Simulation summary

- Sr(10-11) contact to CaZn2As2(10-11): r²SCAN+rVV10 with HSE06 band edges (remark: this method failed a lab check: a barrier's change between two metals on one substrate) Schottky barrier to the conduction band 0.811 eV, Schottky barrier to the valence band 0.402 eV
- TaNi2(110) contact to rhombohedral Ga2O3(0001): r²SCAN+rVV10 with HSE06 band edges (remark: this method failed a lab check: a barrier's change between two metals on one substrate) Schottky barrier to the conduction band 0.655 eV, Schottky barrier to the valence band 3.98 eV